First-principles data

rev-vdW-DF2 run on α-cristobalite SiO2(101) with 4.9 single silanols per nm², band of the Si-O stretch of OH bonded to Hf and Si (mixed with the motion of the slab's own bonds; one mode per cell) at the reacting site after the step B-O-H* + Hf(NMe2)4 → B-O-Hf(NMe2)3* + HNMe2 (earlier: BCl3 binds at O-H and loses Cl as HCl, then H2O replaces the grafted group's Cl with OH, releasing HCl (twice)), 1.6 nm² cell (remark: such values missed their lab check in r2SCAN+rVV10; the product may have lower forms) finished: ν̃_harm = 836 1/cm
HSE06 run on Si, (S_{Si}–Sb_{Si}) defect complex, energetically preferred configuration in each charge state finished: thermodynamic transition level ε(+1/0) relative to the valence band maximum at a hydrostatic volumetric strain of -1.5% = 1.052 eV, thermodynamic transition level ε(+1/0) relative to the valence band maximum at a hydrostatic volumetric strain of +1.5% = 1.072 eV, thermodynamic transition level +1/0 above the valence band edge for -2% biaxial strain on (001), in the most stable defect orientation = 0.878 eV, ε(+1/0) − E_VBM for the lowest-energy orientation under [110] uniaxial stress at -1% strain = 0.981 eV, ε(+1/0) − E_VBM for the lowest-energy orientation under [110] uniaxial stress at +1% strain = 1.038 eV